Simulation summary

Crystal	Symmetry	System	Functional	Remark	Result	expt.
LaPt5	P6/mmm, No. 191	Ba dopant on a La site (Ba_La), 1/6 substitution	PET-OMat-S (machine-learned potential)	-	substitution energy E_sub 1.8 eV	-
Janus SnSSe	P3m1	sheet, 4 layers	PBE+D3(BJ)	doubtful	electron affinity (EA) 5.9 eV	-
VSn3O8	Immm, No. 71	-	LAK	doubtful: it includes the strain energy of another functional's geometry	heat of formation -2.2 eV/atom	-
CdCl2-type CoCl2	-	freestanding sheet, 3-layer-thick film	HSE03	-	net spin moment 1.0 Bohr magnetons per atom	-
In2Ga2P3As	R3m, No. 160	neutral antisite P on the As sublattice (P_As), 32-atom supercell, referenced to the pure elements	r2SCAN+D4	doubtful: it includes the strain energy of another functional's geometry	defect formation enthalpy ΔH_f -0.1 eV	-
TlGaSe2	I4/mcm	(100) surface, 15.6 Å film	LDA	-	calculated band-gap energy 0.4 eV	bulk TlGaSe2 (monoclinic, C2/c): band gap 1.95 eV (indirect)
Ga3Al2As5	P1, No. 1	neutral As vacancy (V_As) (site 1 of 5), supercell of 30 atoms	PBEsol	-	avg. 1NN radial relaxation around the defect (+ outward, − inward) -0.295 Å; largest displacement magnitude among host-lattice atoms 0.400 Å	-
ScAlO3	C2/m	-	PBE	doubtful	CBM effective mass 1.45 m₀	-
Ag2NiSn	P4/nmm, No. 129	-	PET-OMat-S (machine-learned potential)	-	lowest zone-centre optic mode frequency (negative when imaginary) 59.59 cm^-1	-
Pt3SSe5	P31m, No. 157	freestanding sheet, number of layers: 1	PBE	doubtful: it includes the strain energy of another functional's geometry	heat of formation -0.4 eV/atom	-
HfZr	P-6m2, No. 187	Nb dopant on a Zr site (Nb_Zr), -3% biaxial strain in the (0001) plane, 1/18 doping	PET-OMat-S (machine-learned potential)	-	substitution energy E_sub 0.3 eV	-
(010) CoPdNi2 surface	C2/m, No. 12	3.9 Å thick	PBE	-	mean nearest-neighbour distance 2.398 Å; film thickness (nucleus to nucleus) 2.724 Å; shortest interatomic contact 2.244 Å	-
rock-salt TiN	Fm-3m	(001) surface, 8.4 Å film	PBEsol	-	E_vac − E_F 2.9 eV	TiN (Fm-3m): work function 4.5 eV (approximate value)
Pt3SiGe	Cmcm, No. 63	-	r²SCAN	-	density of electronic states g(E) within roughly 0.4 eV on either side of the Fermi level 0.347 states/eV per atom	-
defect chalcopyrite CdAl2Te4	I-4, No. 82	neutral Al vacancy (V_Al) (site 2 of 2), 35-atom supercell, referenced to the pure elements	PET-OMat-S (machine-learned potential)	-	defect formation enthalpy ΔH_f 3.2 eV	-
Sr2ZrTiO6	I4/m	-	rigid-ion Morse (force field)	-	volume per atom 13 Å^3/atom	-